Within r2SCAN+rVV10, a single Ag adatom at a densely packed step edge of W(110) (remark: the slab's magnetism may be an artefact) is found to have a distance to the nearest W atom at the step's foot of 2.71 Å, an AIM atomic charge at the step's foot of -0.23 e and an absolute Hirshfeld spin moment at the foot of the step of 0.00 μ_B.